Crystal; Symmetry; Case; Functional; Result
RuAg2Cu3; P3m1; -; r²SCAN; formation energy 0.2 eV per atom
Cu4Zn2SiGeS8; Amm2; -; r²SCAN; "lattice constant a 7.429 Å; lattice constant b 7.426 Å; lattice constant c 10.55 Å; density 4.233 g/cm³; mean distance to the nearest neighbour 2.235 Å"
Hf2CoIr2NiAl2; P-4m2; -; r²SCAN; "transverse speed of sound in a polycrystal 2.404 km/s; elastic Debye temperature 326.8 K"
Zr2FeSi2; C2/m; -; PET-OMat-S (machine-learned potential); formation energy -0.8 eV per atom
YPdGeSi; Cmcm; under biaxial strain of +1% in the (010) plane; GGA-PBEsol; "density of states within about 0.2 eV of the Fermi level 0.320 states/eV per atom; energy relative to the unstrained cell 0.854 meV/atom; mean in-plane stress, positive in tension 0.826 GPa"
Sc6In2N; Fm-3m; +3% biaxial strain in the (111) plane; rSCAN; density of states within about 0.2 eV of the Fermi level 1.012 states/eV per atom
AlCo3; Pm-3m; -; GGA-PBEsol; "lattice constant a 3.527 Å; density 7.715 g/cm³; mean distance to the nearest neighbour 2.494 Å; shortest distance from Co to its first shell of neighbours 2.494 Å; longest distance from Co to its first shell of neighbours 2.494 Å"
LN-type ZnTiO3; -; +1.5% [0001]/[1-100] shear strain; GGA-PBEsol; "energy relative to the unstrained cell 0.483 meV/atom; shear stress 0.997 GPa"